Calculations on a C atom (in C2H7Cl2HfN2; bonded to 3 H and N; one of 2 alike) of the adsorbed product of the step O-HfCl3* + Me2NNH2 → O-HfCl2(NHNMe2)* + HCl (earlier: HfCl4 binds at O-H and loses Cl as HCl) on α-cristobalite SiO2 (101) with silanol number α_OH = 4.9 nm⁻² (single silanols) (areal coverage of 0.61 per square nanometer) with PBEsol ΔSCF on r2SCAN+rVV10 geometries (remark: not checked against measurements; the product may have lower forms) yield a core-level C 1s binding-energy shift (relative to C bonded to 3 H and N in gaseous Me2NNH2, a mean over 2 such atoms) of -0.50 eV.
With r2SCAN ΔSCF on r2SCAN+rVV10 geometries, we obtain for a C atom (bonded to 2 H, N and C; one of 2 alike) of intact adsorbed SiH3(NEt2) on hydroxylated monoclinic HfO2 (-111) facet with 2.3 terminal OH and 2.3 μ-OH groups per nm² (areal coverage of 0.76 per square nanometer) (remark: not checked against measurements) a core-level C 1s binding-energy shift (relative to C bonded to 2 H, N and C in gaseous SiH3(NEt2)) of -1.60 eV, an initial-state part of the C 1s shift (relative to C bonded to 2 H, N and C in gaseous SiH3(NEt2)) of -0.33 eV and a final-state (screening) part of the C 1s shift (relative to C bonded to 2 H, N and C in gaseous SiH3(NEt2)) of -1.27 eV.
With HSE06 ΔSCF on r2SCAN+rVV10 geometries, we obtain for a C atom (in C4H12GaN2; bonded to 3 H and N; C-N 1.47 Å; one of 2 alike) of the adsorbed product of the step O-H* + Ga(NMe2)3 → O-Ga(NMe2)2* + HNMe2 on hydroxylated wurtzite ZnO(0001) (5.6 bridging OH/nm²) (areal coverage of 0.92 per square nanometer) (remark: not checked against measurements; the slab has an unscreened polarization field; the product may have lower forms) a core-level C 1s binding-energy shift (relative to C bonded to 3 H and N in gaseous Ga(NMe2)3) of -2.25 eV.
Calculations on a C atom (bonded to 2 H, O and C; one of 4 alike) of intact adsorbed Hf(OEt)4 on bare Ru(0001) (coverage 0.63 per nm²) with r2SCAN ΔSCF on r2SCAN+rVV10 geometries (remark: not checked against measurements) yield a core-level C 1s binding-energy shift (relative to C bonded to 2 H, O and C in gaseous Hf(OEt)4, after adding the adsorbate-free surface's work function) of -0.97 eV, an initial-state part of the C 1s shift (relative to C bonded to 2 H, O and C in gaseous Hf(OEt)4, after adding the adsorbate-free surface's work function) of 1.26 eV and a final-state (screening) part of the C 1s shift (relative to C bonded to 2 H, O and C in gaseous Hf(OEt)4, after adding the adsorbate-free surface's work function) of -2.23 eV.
Calculations on a C atom (in C2H6N; bonded to 3 H and N; one of 2 alike) of reacted ZrCp(NMe2)3 (split into C9H17FN2Zr (with F from the slab, on F) and C2H6N (on Si)) on Si(100)-(2×1), with one F on each dimer atom (coverage 0.85 per nm²) with HSE06 ΔSCF on r2SCAN+rVV10 geometries (remark: not checked against measurements; other products may be lower) yield a core-level C 1s binding-energy shift (relative to C bonded to 3 H and N in gaseous ZrCp(NMe2)3) of 0.23 eV.
With HSE06 ΔSCF on r2SCAN+rVV10 geometries, we obtain for a C atom (bonded to 3 H and N; C-N 1.45 Å; one of 7 alike) of intact adsorbed Hf(NMe2)4 on bare monoclinic ZrO2(-111) (coverage 0.75 per nm²) (remark: not checked against measurements) a core-level C 1s binding-energy shift (relative to C bonded to 3 H and N in gaseous Hf(NMe2)4, a mean over 8 such atoms) of -0.59 eV.
Calculations on a C atom (bonded to 3 Si at 1.78 Å; 2.0 Å from the defect's centre; 3.2 Å into the 4H-SiC from the interface at the C face (000-1) of 4H-SiC) at a Si vacancy (charge -3; spin moment 1 μB; 3.8 Å into the 4H-SiC from the interface at the C face (000-1) of 4H-SiC) in a stack of SiO2/4H-SiC (polar faces) with PBEsol ΔSCF on HSE06 geometries (remark: atoms' shifts narrowly missed their lab check; one small model of the interface; the mean of any spin-split line) yield a core-level C 1s binding-energy shift (relative to the mean line inside the 4H-SiC without the defect) of -2.84 eV.
Calculations on a C atom (bonded to 3 H and C) of intact adsorbed EtSH on clean amorphous Al2O3 (areal coverage of 0.90 per square nanometer) with r2SCAN ΔSCF on r2SCAN+rVV10 geometries (remark: not checked against measurements; one small patch, and a learned potential made the glass; at best metastable, as a reacted form is lower) yield a core-level C 1s binding-energy shift (relative to C bonded to 3 H and C in gaseous EtSH) of 0.07 eV, an initial-state part of the C 1s shift (relative to C bonded to 3 H and C in gaseous EtSH) of 0.97 eV and a final-state (screening) part of the C 1s shift (relative to C bonded to 3 H and C in gaseous EtSH) of -0.90 eV.
Calculations on a C atom (bonded to 2 H, O and C) of intact adsorbed EtOH on amorphous Ta2O5 surface with OH at an areal density of 4.7 nm⁻² (areal coverage of 0.79 per square nanometer) with r2SCAN ΔSCF on r2SCAN+rVV10 geometries (remark: not checked against measurements; one small patch, and a learned potential made the glass; the surface is metastable, as it has a lower form) yield a core-level C 1s binding-energy shift (relative to C bonded to 2 H, O and C in gaseous EtOH) of -0.97 eV, an initial-state part of the C 1s shift (relative to C bonded to 2 H, O and C in gaseous EtOH) of 0.37 eV and a final-state (screening) part of the C 1s shift (relative to C bonded to 2 H, O and C in gaseous EtOH) of -1.34 eV.
Calculations on a C atom (in C4H10Ga; bonded to 2 H, C and Ga; one of 2 alike) of reacted GaEt3 (split into C4H10Ga (on Al and N) and C2H5 (on Al)) on bare AlN(10-10) (coverage 1.08 per nm²) with PBEsol ΔSCF on r2SCAN+rVV10 geometries (remark: not checked against measurements; other products may be lower) yield a core-level C 1s binding-energy shift (relative to C bonded to 2 H, C and Ga in gaseous GaEt3) of -0.17 eV.
Calculations on a C atom (in C2H6S; bonded to 3 H and C) of reacted EtSH (bonded to the surface, from which H2S came loose) on sphalerite-type ZnS(110) with one H2S for each top-layer Zn, one third of them dissociated into SH and H (areal coverage of 0.82 per square nanometer) with r2SCAN ΔSCF on r2SCAN+rVV10 geometries (remark: not checked against measurements; the surface is metastable, as it has a lower form; other products may be lower) yield a core-level C 1s binding-energy shift (relative to C bonded to 3 H and C in gaseous EtSH) of -0.81 eV, an initial-state part of the C 1s shift (relative to C bonded to 3 H and C in gaseous EtSH) of 0.35 eV and a final-state (screening) part of the C 1s shift (relative to C bonded to 3 H and C in gaseous EtSH) of -1.16 eV.
Calculations on a C atom (in CO; bonded to O, and to 3 Cu of the surface) of the adsorbed product of the step CCTBA → CO* + C11H10Co2O5* (CCTBA dissociates at its Co-C bond) on bare (111)-oriented copper surface (areal coverage of 1.14 per square nanometer) with PBEsol ΔSCF on r2SCAN+rVV10 geometries (remark: not checked against measurements; the product may have lower forms) yield a core-level C 1s binding-energy shift (relative to C bonded to O and Co in gaseous CCTBA, a mean over 6 such atoms, after adding the adsorbate-free surface's work function) of -2.56 eV.
With HSE06 ΔSCF on r2SCAN+rVV10 geometries, we obtain for a C atom (in C6H18HfN3; bonded to 3 H and N; one of 6 alike) of the adsorbed product of the step C-H* + Hf(NMe2)4 → C-Hf(NMe2)3* + HNMe2 on diamond(111), with one H on each top C atom (coverage 1.14 per nm²) (remark: not checked against measurements; the product may have lower forms) a core-level C 1s binding-energy shift (relative to C bonded to 3 H and N in gaseous Hf(NMe2)4, a mean over 8 such atoms) of -0.61 eV.
With HSE06 ΔSCF on r2SCAN+rVV10 geometries, we obtain for a C atom (in C4H10AlO; bonded to 3 H and C; one of 2 alike) of reacted AlMe2(OiPr) (split into C4H10AlClO (with Cl from the slab, with no bond to the surface) and CH3 (on Ge)) on Cl/Si0.5Ge0.5(100)-(2×1) with two Cl per dimer, one on each atom (areal coverage of 0.82 per square nanometer) (remark: not checked against measurements; one random arrangement of the alloy; other products may be lower) a core-level C 1s binding-energy shift (relative to C bonded to 3 H and C in gaseous AlMe2(OiPr)) of -0.78 eV.
With r2SCAN ΔSCF, we obtain for the silicon–boron complex (Si_C–B_C) in 4H-silicon carbide (4H polytype, charge +1, on the C site with 4 Si at 1.89 Å, atom: C with 4 Si at 1.89 to 1.91 Å, 3.3 Å from the defect) (remark: such values missed their lab check) a core-level C 1s binding-energy shift (relative to the same site in the perfect crystal) of 0.50 eV, a core-level C 1s binding-energy shift (relative to the mean over C's sites in the perfect crystal) of 0.53 eV, an initial-state part of the C 1s shift (relative to the same site in the perfect crystal) of 0.66 eV and a final-state (screening) part of the C 1s shift (relative to the same site in the perfect crystal) of -0.16 eV.
With r2SCAN ΔSCF on r2SCAN+rVV10 geometries, we obtain for a C atom (bonded to H, 2 C and Ru; one of 6 alike) of intact adsorbed Ru(EtCp)2 on distorted, bare (100) slab of cubic TaN (areal coverage of 0.65 per square nanometer) (remark: not checked against measurements; the thin slab distorts; the surface is metastable, as it has a lower form; a lower magnetic state wasn't used; partly dissociated, with a bond stretched by over 18%; the slab is probably too thin, so it may be 0.4 eV off; a bond of the surface opens; a charge-transfer final state, so the main line may lie higher) a core-level C 1s binding-energy shift (relative to C bonded to H, 2 C and Ru in gaseous Ru(EtCp)2, a mean over 6 such atoms, after adding the adsorbate-free surface's work function) of -1.89 eV and a final-state (screening) part of the C 1s shift (relative to C bonded to H, 2 C and Ru in gaseous Ru(EtCp)2, a mean over 6 such atoms, after adding the adsorbate-free surface's work function) of -1.94 eV.